Ga2SbS4 (I4/m, No. 87); r2SCAN+rVV10; splitting between the top valence band and the next same-spin band: 0.03 eV